DFT results

Q: What does r²SCAN on HSE06 geometries give for Al on Si's site next to Be on Si's site in 4H-SiC (space group P63mc) (4H polytype, charge -1, spin 1, on the hexagonal site of Si and the hexagonal site of Si, about C1 symmetry, nucleus: Be with 3 C at 1.78 to 1.90 Å, part of the defect, 2.19 Å from the atom with the most spin) (remark: the ground state is unsure; the sign means little, as η is near 1)?
A: The ⁹Be quadrupole coupling constant is -1.19 MHz.